r2SCAN gives a Zn atom (bonded to 4 O; 3.41 Å from the defect) at interstitial H (charge -1; as a hydroxyl; nearest metals Ga at 2.2 Å, Zn at 2.3 Å, Ga at 2.7 Å, Ga at 2.7 Å and In at 3.0 Å) in amorphous InGaZnO₄ (remark: not checked against measurements; a learned potential made the glass; metals trap two of the electrons, and in HSE06 such forms are almost never as stable as charge +1; without the cell's charged background, about 0.2 eV higher per unit of positive charge; with the core hole its sign may differ) a Zn 1s binding energy shift without final-state effects, relative to the Zn average in the defect-free film of 0.16 eV and an initial-state contribution to the Zn 1s binding energy shift, referenced to the same atom with no defect present of 0.01 eV.